Computed values

interstitial H in amorphous In-Ga oxide (In:Ga = 1:2), 180-atom sample no. 1, Fermi level at the conduction band minimum, against ½H2; r2SCAN meta-GGA (remark: a learned potential made the glass; not checked against measurements; includes a lasting rearrangement of the glass); formation energy of a hydroxyl with two nearby trapped electrons at the most stable site in charge state -1 0.10 eV